Crystal; Space group; Case; Functional; Remark; Result
Sr4As2S; I-42d; -; r2SCAN+rVV10; -; "shear elastic modulus 26 GPa; Young's modulus 65 GPa"
CuMg4Zn12Be2AlTe20; I-4; Li on Zn's site; r2SCAN, against HSE06's band edges; -; "acceptor energy level EA measured from the top of the valence band 0.45 eV; ionization energy of the deepest defect level, measured from the nearer band edge 0.45 eV; photon energy at the acceptor emission maximum 1.74 eV; classical capture barrier height in the configuration coordinate diagram 6.05 eV"
V12Ni8GeSi3; R-3m; -; r²SCAN; -; "shear elastic modulus 109 GPa; Young's modulus 277 GPa"
In(SeO4)(OH); P21/c; -; HSE06+D3; -; heat of formation -1.09 eV per atom
Cs2HfO3; Pnma; -; r2SCAN+rVV10; -; bulk modulus B 40 GPa
ordered Hg0.75Zn0.25Se; I-42m; (001)-oriented surface; r2SCAN+rVV10; -; ionization potential 5.53 eV
Ta4Hg2GaC2; P6_3/mmc; -; r²SCAN; -; "ρ_calc 14.46 g/cm3; energy relative to the most stable decomposition products 84 meV per atom; cohesive energy 6.05 eV per atom; electronic DOS g(EF) 0.32 per eV per atom"
FeCr7N8; P2/m; -; r²SCAN; -; magnetization M 0.00 μB/atom
Ni2Zn14Si17P31; P2; -; r2SCANh; -; heat of formation -0.37 eV per atom
CrNb4V2SiO20; P-4; -; r2SCAN+rVV10; -; "shear elastic modulus 52 GPa; Young's modulus 118 GPa"
Ta5VN6; P-6m2; -; r²SCAN; -; magnetization M 0.00 μB/atom
Na2AgSb; Cmcm; temperature: 300; r2SCAN+rVV10; -; κL along c at 300 K (r2SCAN-BTE) 1.87 W m⁻¹ K⁻¹
Li3Mn3O8; C2/c; -; r²SCAN; -; "highest magnetic moment on any atom 2.48 μ_B; magnetisation μ0M 0.70 T; absolute spin polarisation at the Fermi level 100 %; energy by which FM order is favored over the best competing order 7 meV per magnetic atom"
minium (Pb3O4); -; -; r2SCAN+rVV10; -; magnetization M 0.00 μB/atom
ScO; Fm-3m; (100) surface; r²SCAN; -; E_vac − EF 2.17 eV
BaSrScGaSnO3; P4/nmm; -; PBEsol; -; "ρ_calc 5.70 g/cm3; energy relative to the most stable decomposition products 37 meV per atom; electronic DOS g(EF) 0.07 per eV per atom"
Sr2OsO6; P42/mnm; -; r²SCAN; -; V/N 15.7 Å^3/atom
BaPtSn2; Cmcm; -; r²SCAN; -; magnetization M 0.00 μB/atom
La3O3(OH)Se; R-3m; (0001) surface; band alignment in G0W0 (on r2SCAN's bands); -; "ionisation energy of the most stable surface (G₀W₀) 3.92 eV; electron affinity from one-shot GW -0.39 eV"
Cd14TiSe16; P-42_1m; copper interstitial defect (Cu_i); r2SCAN+rVV10; may include the filling of a band; binding energy Eb of one inserted Cu atom -0.44 eV
CsAg2VSe4; Ama2; -; a fit to the RPA's screening (on r2SCAN's bands); -; screening parameter μ 1.19 Å⁻¹
NaBe6Br13; R-3; -; r2SCAN+rVV10; -; "shear elastic modulus 8 GPa; Young's modulus 20 GPa"
Ni16Si7PoO32; R3m; -; r2SCAN+U; -; V/N 9.8 Å^3/atom
MgBeTe2; Pna2_1; -; r2SCAN+rVV10; -; magnetization M 0.00 μB/atom